When AtAuBa₂ (R3̄m, rhombohedral) is calculated with r2SCAN+rVV10, the electric field gradient V_zz at Au is -1.19 ×10²¹ V/m² and the gold electric field gradient (EFG) asymmetry parameter is 0.00.
We ran r2SCAN on Ba₄PtRh (P2₁/c, monoclinic) and found that its total magnetic moment per atom is 0.00 μB/atom.
We ran r2SCAN + spin-orbit coupling on CrPt₂Rh₅ (I4/mmm, tetragonal) and found that its orbital moment μ_L of Cr for spins parallel to the c axis is 0.019 Bohr magnetons, its orbital moment μ_L of Pt for spins parallel to the c axis is 0.041 Bohr magnetons, its orbital contribution to the Cr magnetic moment with spins oriented along the a axis is 0.011 Bohr magnetons and its orbital contribution to the Pt magnetic moment with spins oriented along the a axis is 0.061 Bohr magnetons.
When AsGe₂Hg₂P₃ (C2, monoclinic) is calculated with r2SCAN, the single-axis rms displacement u_rms (Hg, 298 K) is 0.138 Å, the single-axis rms displacement u_rms (Ge, 298 K) is 0.089 Å, the single-axis rms displacement u_rms (As, 298 K) is 0.098 Å and the single-axis rms displacement u_rms (P, 298 K) is 0.096 Å.
We ran r2SCAN + spin-orbit coupling on Li₂O₆TiV₂ (P1̄, triclinic) and found that its magnetocrystalline anisotropy constant is 0.11 MJ/m³ and its MCA energy is 0.038 meV per magnetic atom.
When iridium-193 Mössbauer spectra of FeIrNi₁₄ (Amm2, orthorhombic) is calculated with r2SCAN, the nuclear quadrupole splitting of Ir is 0.65 mm/s, the electric field gradient V_zz at Ir is 3.83 ×10²¹ V/m² and the iridium electric field gradient (EFG) asymmetry parameter is 0.82.
When the Nb_Ti defect in O₅SiSrTi (C2/c, monoclinic) (optimal growth conditions for forming the defect) is calculated with r2SCAN with HSE06 band edges (remark: further charges may be stable), the formation energy in the +1 charge state with the Fermi level at the valence band maximum is -3.81 eV and the formation energy in the 0 charge state with the Fermi level at the valence band maximum is -0.07 eV.
When the F_O defect in cotunnite HfO₂ (Pnma, orthorhombic) (Wyckoff 4c, x = 0.48, y = 0.25, z = 0.84, in the chemical potential limit that most favors the defect) is calculated with r2SCAN with HSE06 band edges (remark: further charges may be stable), the formation energy for E_F in the middle of the band gap is -1.39 eV.
We ran r2SCAN on BaIrLaO₆ (P312, trigonal) and found that its electric field gradient V_zz at Ir is 4.44 ×10²¹ V/m², its iridium electric field gradient (EFG) asymmetry parameter is 0.00, its magnitude of C_Q(Ir) is 87.5 MHz and its max. NQR freq. (Ir) is 43.8 MHz.
When Ba₄IrO₆ (R3̄c, rhombohedral) is calculated with r2SCAN, the electric field gradient V_zz at Ir is -28.2 ×10²¹ V/m², the iridium electric field gradient (EFG) asymmetry parameter is 0.60, the magnitude of C_Q(Ir) is 556 MHz and the max. NQR freq. (Ir) is 294 MHz.
When the V_O-Sn_Ga associate in beta-Ga₂O₃ (C2/m, monoclinic) is calculated with r2SCAN (remark: Sn_Ga–v_O(+3) is lower with its parts further apart), the (+3/+1) transition level above the valence band is 0.98 eV.
When Cu₃Mn₃S₈ (R3̄m, rhombohedral) is calculated with r2SCAN + spin-orbit coupling, the magnetocrystalline anisotropy constant is -0.053 MJ/m³ and the MCA energy is -0.026 meV per magnetic atom.
We ran r2SCAN on O₅PaTc (C2/c, monoclinic) and found that its magnon stiffness constant D is 173 meV Å² and its A_exch is 1.4 pJ/m.
We ran r2SCAN with HSE06 band edges on the Ni_W defect in double perovskite CaO₆Sr₂W (P2₁/c, monoclinic) (optimal growth conditions for forming the defect) (remark: further charges may be stable) and found that its formation energy in the +1 charge state with the Fermi level at the valence band maximum is 1.60 eV, its formation energy in the 0 charge state with the Fermi level at the valence band maximum is 2.87 eV, its formation energy in the -1 charge state with the Fermi level at the valence band maximum is 4.08 eV, its formation energy in the -2 charge state with the Fermi level at the valence band maximum is 5.79 eV, its formation energy in the -3 charge state with the Fermi level at the valence band maximum is 9.58 eV and its formation energy in the -4 charge state with the Fermi level at the valence band maximum is 13.74 eV.
When AlCl₄HgI (C2/m, monoclinic) is calculated with r2SCAN+rVV10, the electric field gradient V_zz at Hg is -25.8 ×10²¹ V/m², the mercury electric field gradient (EFG) asymmetry parameter is 0.58, the magnitude of C_Q(Hg) is 241 MHz and the max. NQR freq. (Hg) is 127 MHz.
When I41md NbAs(001) on C2/m Sc2Si2O7(010) is calculated with r2SCAN+rVV10 (remark: this method failed a lab check: work of separation), the work of separation W_sep is 0.56 J m⁻².
When amorphous As–Te–Se (18 at.% As, 38 at.% Te and 44 at.% Se) is calculated with r2SCAN with HSE06's shift, the computed Tauc gap is 1.109 eV and the index of refraction (n) for 1550 nm light is 3.335.
We ran r2SCAN with HSE06 band edges on Nb on Zr's site in tetragonal SrZrO3 (I4/mcm) (in the growth that favours it most) (remark: The perfect crystal gains by a distortion that a defect or a carrier set off in another calculation, so it is probably unstable at 0 K, and these numbers are for the undistorted form) and found that its formation energy in the +1 charge state with the Fermi level at the valence band maximum is -4.03 eV, its formation energy in the 0 charge state with the Fermi level at the valence band maximum is 0.45 eV, its formation energy in the -1 charge state with the Fermi level at the valence band maximum is 5.22 eV and its formation energy in the -2 charge state with the Fermi level at the valence band maximum is 10.41 eV.
When AgCoCuF₆ (P3̄1c, trigonal) is calculated with r2SCAN+U, the mean atomic volume is 12.9 Å^3/atom.
When half-Heusler TiPtSn (F-43m) is calculated with PBE0, the formation energy is -0.99 eV per atom.
We ran r2SCAN + spin-orbit coupling on Cu₅Ni₆Pd (Immm, orthorhombic) and found that its magnetocrystalline anisotropy constant is 0.0027 MJ/m³ and its MCA energy is 0.0004 meV per magnetic atom.
When HgO₅TlV (C2/c, monoclinic) is calculated with r2SCAN, the electric field gradient V_zz at Tl is -32.0 ×10²¹ V/m², the electric field gradient V_zz at Hg is 37.6 ×10²¹ V/m², the mercury electric field gradient (EFG) asymmetry parameter is 0.98, the magnitude of C_Q(Hg) is 352 MHz and the max. NQR freq. (Hg) is 203 MHz.
We ran GW (G₀W₀@r2SCAN) on BaF₆Ir (R3̄, rhombohedral) and found that its computed energy band gap is 3.14 eV.
We ran r2SCAN + spin-orbit coupling on Ni₁₄PtRh (Amm2, orthorhombic) and found that its orbital contribution to the Rh magnetic moment with spins oriented along the a axis is 0.049 Bohr magnetons and its orbital moment μ_L of Rh for spins parallel to the c axis is 0.038 Bohr magnetons.